DFT results

KZrSe$_2$F (P2$_1$/m), (0 1 0) slab, 3.8 Å film by HISS => ionization energy 6.77 eV
Ni$_2$Se$_3$ (nickel selenide) (R$\bar{3}$c) by PBEsol+DMFT => largest lasting moment of a d shell in the paramagnet 0.107 μB, largest instantaneous moment of a d shell 1.084 μB, mass enhancement of the quasiparticles 1.247
Ca$_4$Ir$_4$SO$_{13}$ (P1), close pair by r²SCAN => shortest distance between the two S atoms 2.700 Å
Y2MnAsO8 (I-4m2), (100) surface, 3.5 Å film by optPBE-vdW => ionization energy 5.54 eV
ordered HgSe$_{0.5}$Te$_{0.5}$ (I$\bar{4}$2d), (1 1 0) slab, 9.0 Å film by HSEsol => electron affinity 4.35 eV
Ti2BN (Cmcm), (100) surface, 4.7 Å film by GGA-PBEsol => density of states within about 0.2 eV of the Fermi level 0.726 states/eV per atom
L12 Ni$_3$Si, nickel-site chromium, 1 in 24 by GGA-PBEsol => substitution energy 1.10 eV
Hf2Co2In (P4/mbm), (100) surface, 7.1 Å film by r²SCAN+rVV10 => work function 3.85 eV